Task: estimate the r2SCAN result for orthorhombic La3Ag3Ga8 intermetallic (Immm, orthorhombic).
Answer: Bader partial charge averaged over La sites 1.42 e, Bader partial charge averaged over Ag sites -0.38 e and Bader partial charge averaged over Ga sites -0.39 e